DFT results

crystal & space group & system & functional & remark & result & experimental value \\
\hline
tetra-auricupride (CuAu) & - & (1 1 0) surface plane, thickness t = 8.0 Å & RPBE & doubtful & D(E) averaged from about 0.2 eV below to about 0.2 eV above E$_{F}$ 0.284 states/eV per atom & - \\
tetragonal TiZrO$_{4}$ & I$\bar{4}$m2 & ε$_{biaxial}$ = -1%, strain plane (001) & LDA & - & lattice parameter a 3.822 angstrom; unit-cell parameter c 10.17 angstrom & - \\
tetragonal WGeSi(1 1 0) slab & I4mm & thickness t = 11.5 Å & rev-vdW-DF2 & doubtful: it includes the strain energy of another functional's geometry & E$_{surf}$ 2.3 J/m2 & - \\
cubic ZnMg$_{3}$Te$_{4}$ & P$\bar{4}$3m & iodine dopant on a tellurium site, 1/16 substitution & r²SCAN & - & lattice parameter a 6.406 angstrom; ⟨d$_{NN}$⟩ (dopant site, 4-fold coordination) 3.102 angstrom; per-atom volume change ΔV/V$_{0}$ 1.471 % & - \\
4H-Ag & P63/mmc & Cd substituting for Ag (site 2 of 2), 1 in 36 & GGA-PBEsol & - & lattice parameter a 2.871 angstrom; unit-cell parameter c 9.401 angstrom; ⟨d$_{NN}$⟩ (dopant site, 12-fold coordination) 2.884 angstrom; per-atom volume change ΔV/V$_{0}$ 0.385 % & - \\
Cd4Se3Te & P4/mmm & Cl substituting for Te, 1 in 4 & r²SCAN & - & D(E) averaged from about 0.4 eV below to about 0.4 eV above E$_{F}$ 0.065 states/eV per atom & - \\
orthorhombic MnNb$_{2}$HfP$_{2}$ & Pmn2$_{1}$ & - & MACE-MPA-0 (machine-learned potential) & - & mean atomic volume 15 Å3/atom & - \\
rhombohedral BiAg$_{3}$Se$_{3}$ & R3c & - & AM05 & - & ω$_{max}$(Γ) of the simulation cell 200.5 1/cm & - \\
monoclinic Al$_{3}$In$_{2}$As$_{5}$ & C2 & - & GGA-PBEsol & - & formation energy -0.3 eV per atom & - \\
orthorhombic SiGe & Imm2 & - & GGA-PBEsol & - & lattice parameter a 3.933 angstrom; b lattice parameter 3.937 angstrom; unit-cell parameter c 27.71 angstrom & - \\
Sn2TiSiO8 & Immm & - & MS2 & doubtful: it includes the strain energy of another functional's geometry & alloy formation enthalpy from the Cmmm parent compounds SnSiO$_{4}$ and SnTiO$_{4}$ 17.80 meV atom⁻¹ & - \\
triclinic ZnMg$_{3}$Cd$_{2}$O$_{6}$ & P1 & - & r²SCAN & - & Mg–neighbour distance averaged over the 4 closest atoms 1.986 angstrom & - \\
TiMn$_{2}$O$_{4}$ spinel & Fd$\bar{3}$m & - & GGA-PBEsol & not the ground state & total magnetic moment per atom 1.4 μ_B/atom & saturation moment per atom = 0.0643 μB (spinel) \\
NiAs-type TiAs & P63/mmc & (11-20) surface, 3.6 Å film & LDA & doubtful: it includes the strain energy of another functional's geometry & E$_{surf}$ 1.2 J/m2 & - \\
rhombohedral Bi$_{2}$Nb$_{3}$Ti$_{3}$(10$\bar{1}$0) slab & R32 & thickness t = 4.3 Å & r²SCAN & - & D(E) averaged from about 0.2 eV below to about 0.2 eV above E$_{F}$ 0.998 states/eV per atom & - \\
ScNb2VB4 & Amm2 & (010) surface, 5.0 Å film & RPBE & doubtful: it includes the strain energy of another functional's geometry & E$_{surf}$ 3.1 J/m2 & - \\
Sn5SeTe4 & R-3m & (11-20) surface, 4.4 Å film & PET-OMat-S (machine-learned potential) & - & E$_{surf}$ 0.1 J/m2 & - \\
cubic AlF$_{3}$ & - & - & GGA-PBEsol & - & total (electronic + ionic) dielectric constant 5 & AlF3 (R-3c): static permittivity = 6 \\
monoclinic CuTe$_{2}$Cl & P2$_{1}$/c & sheet, thickness of 2 layers & PBE+D4 & - & electron affinity (EA) 4.4 eV & - \\
Au2In4AgSn3 & Amm2 & - & GGA-PBE & doubtful & D(E) averaged from about 0.4 eV below to about 0.4 eV above E$_{F}$ 0.412 states/eV per atom & - \\
LiNbO3-type TaLiO$_{3}$ & - & neutral lithium-site vacancy, vs. pure elements, 40 atoms/cell & SevenNet-l3i5 (machine-learned potential) & - & formation energy E$_{f}$ 4.6 eV & - \\
SrS & - & (110) film, about 8 Å thick, with Sn for the outermost Sr & GGA-PBEsol & - & VBM depth below vacuum 5.2 eV & - \\
AlZr$_{2}$N MAX phase(10$\bar{1}$0) slab & - & thickness t = 8.4 Å & GGA-PBEsol & - & work function 3.9 eV & - \\
A15 Nb3Al & Pm-3n & Zr substituting for Nb, 4.17% Zr & GGA-PBEsol & doubtful: the average over energy may be far from the value at the Fermi level itself, and can even change the other way & D(E) averaged from about 0.4 eV below to about 0.4 eV above E$_{F}$ 1.251 states/eV per atom & - \\
orthorhombic TiZrSi$_{2}$(0 1 0) slab & Pmc2$_{1}$ & thickness t = 5.1 Å & GGA-PBE & - & work function 4.0 eV & - \\
orthorhombic Ni$_{2}$Co$_{2}$WFe$_{3}$ & Cmm2 & - & LDA & - & formation energy 0.0 eV per atom & - \\
litharge (PbO) & - & sheet, thickness of 2 layers & LDA & - & VBM depth below vacuum 4.7 eV & - \\
monoclinic GaInAs$_{2}$(0 1 0) slab & Cm & thickness t = 6.2 Å & GGA-PBE & - & VBM depth below vacuum 4.9 eV & - \\
triclinic NaO$_{3}$Cl & P$\bar{1}$ & - & HSE06@PBE & - & calculated largest eigenvalue gap in the neighborhood of the Fermi level 6.764 eV; calculated HOMO-LUMO gap 6.764 eV & - \\
tetragonal BiNa(1 0 1) slab & P4/mmm & thickness t = 16.9 Å & WC & doubtful & D(E) averaged from about 0.2 eV below to about 0.2 eV above E$_{F}$ 0.380 states/eV per atom & - \\
NiAs-type CrSe & P63/mmc & (10-10) surface, 9.8 Å film & GGA-PBE & not the ground state & total magnetic moment per atom 2.0 μ_B/atom & - \\
rhombohedral PdRuSi$_{4}$ & R$\bar{3}$m & neutral silicon-on-ruthenium antisite defect, 24-atom host supercell & GGA-PBE & - & D(E) averaged from about 0.4 eV below to about 0.4 eV above E$_{F}$ 0.353 states/eV per atom & - \\